r²SCAN+rVV10 predicts that the etch step *TiF2 + *O + HF(g) + HF(g) → *TiF2-F + *O-H + HF(g) (HF splitting its H-F bond over TiF2 and O, with a second HF as the proton's relay) on F-terminated rutile TiO₂(110) with terminal and bridging fluorine densities of 5.2 and 5.2 nm⁻², respectively (initial bond lengths of one Ti at the site: Ti–O 1.86, 1.90, 1.90, 2.02 Å and Ti–F 1.97, 1.97 Å, 1.15 nm² cell) (remark: sensitive to the slab's thickness; the surface is metastable, as it has a lower form) has a length of the new Ti-F bond in the product of 1.75 Å and a length of the new O-H bond in the product of 0.98 Å.